single Mg atom adsorbed at the B step edge (triangular microfacet) of Zn(0001) | RPBE (remark: the same calculation in r2SCAN+rVV10 missed its lab check on barriers) | energy barrier for hops parallel to the step, at its lower edge 0.173 eV | Ea for step descent by hopping (initial state at the upper step edge) 0.048 eV | step-descent barrier by exchange, from the upper step edge 0.028 eV